Calculated properties

Task: estimate the r2SCAN molecular dynamics result for one impact of a neutral 15 eV He atom on bare W(100) surface (normally incident, aimed 1.18 Å from a top-layer W atom and 1.37 Å from one 1.5 Å deep, substrate temperature 0 K, depths relative to the highest substrate atom, negative above it) (remark: one trajectory, not a mean).
Answer: kinetic energy of the slab (at 264.1 fs) 2.98 eV

Q: What does r2SCAN molecular dynamics give for one impact of a neutral 6.8 eV Xe atom on bare Pt(111) (incident at 30° from the normal, on a line that passes 0.83 Å from Pt at the top and 1.94 Å from Pt at the top, slab at 0 K, depths below the host's highest atom, negative above it) (remark: one trajectory, not a mean)?
A: The kinetic energy of the slab (at 1.3 fs) is 0.00 eV, the kinetic energy of the slab (at 24 fs) is 0.00 eV, the kinetic energy of the slab (at 44.4 fs) is 0.00 eV, the kinetic energy of the slab (at 65.1 fs) is 0.01 eV, the kinetic energy of the slab (at 87.2 fs) is 0.14 eV and the kinetic energy of the slab (at 103.4 fs) is 1.38 eV.